Computed values

Cs2AuAs (space group Cmcm, orthorhombic); DFT (PBEsol); cell volume per atom: 35 A^3/atom
SnGe11 (space group P-4m2), P substituting for Ge (site 1 of 6), 1 in 44; vdW-DF3-opt2 (remark: doubtful: it includes the strain energy of another functional's geometry); energy of substitution: 0.4 eV
SrAu2AgZn2 (space group P-3m1); optPBE-vdW; mean density of states in a window of roughly ±0.2 eV centred on E_F: 0.392 states/eV per atom
Cd5ZnO6 (space group C2/m), (010) surface, 9.8 Å film; SevenNet-0 (machine-learned potential); E_surf: 1.0 J/m²
ErAgTe2 (space group P-42_1m, tetragonal); DFT (PBEsol); magnetization M: 0.7 μB per atom
Sc2ZrN3, (001) slab, parent-cubic {110} orientation, thickness of about 10 Å, with replacement of the outermost scandium by indium; DFT (PBEsol); mean density of states in a window of roughly ±0.2 eV centred on E_F: 0.245 states/eV per atom
CoAgSb2 (space group P-3m1, trigonal); HSE12 (remark: doubtful: the run may have ended in a false, metastable or unconverged electronic or spin state); mean density of states in a window of roughly ±0.4 eV centred on E_F: 0.311 states/eV per atom
AgInHfS4 (space group Imma, orthorhombic); HSE06 hybrid DFT; theoretical widest gap in the density of states around E_F: 1.591 eV; theoretical electronic gap between occupied and empty levels: 1.591 eV
ordered Sc0.25Ga0.5Al0.25N (space group Amm2, orthorhombic), Se_N (next to 1 Al, 2 Ga and 1 Sc), 1 of 16 replaced; HSE06 hybrid DFT; energy of substitution: 3.2 eV
Cd4FeOTe2Se2 (space group C2, monoclinic); SevenNet-l3i5 (machine-learned potential); cell volume per atom: 27 A^3/atom
RbScCr2O8 (space group C2/m, monoclinic), neutral Cr_i, 36-atom supercell; DD-RSH-CAM (remark: doubtful); theoretical widest gap in the density of states around E_F: 4.559 eV
Mg14ZnGa (space group P-6m2, hexagonal), neutral Zn_i, 48-atom supercell; HSE06 hybrid DFT; mean density of states in a window of roughly ±0.4 eV centred on E_F: 0.336 states/eV per atom
TaNbW2C3 (space group R3m, rhombohedral); PBEsol+DMFT; maximum long-time d-shell magnetic moment in the paramagnetic phase: 0.048 Bohr magnetons; largest instantaneous d-shell magnetic moment: 1.688 Bohr magnetons
Mg4Ag5Bi (space group P4/mmm, tetragonal), (110) face, 4.8 Å thick; HSE06 hybrid DFT (remark: doubtful); mean density of states in a window of roughly ±0.2 eV centred on E_F: 0.346 states/eV per atom
Y8SiBi3Te4 (space group R-3m, rhombohedral), neutral Va_Y (next to 2 Bi, 1 Si and 3 Te), 32-atom supercell; HSE06 hybrid DFT; mean density of states in a window of roughly ±0.4 eV centred on E_F: 0.229 states/eV per atom
Ag6Al (space group R-3); r2SCAN meta-GGA; cell length a: 7.631 Å; lattice parameter c: 7.058 Å